Computed values

Q: What does HSE06 hybrid DFT give for a (111) slab of RhIn₂ [Fm-3m] (10.9 Å thick film) (remark: doubtful: it includes the strain energy of another functional's geometry)?
A: The γ_surf is 0.89 J/m².

Task: estimate the r2SCAN meta-GGA result for a (001) slab of Ti₂VO₆ [Pnnm] (12.4 Å thick film).
Answer: γ_surf 1.77 J/m²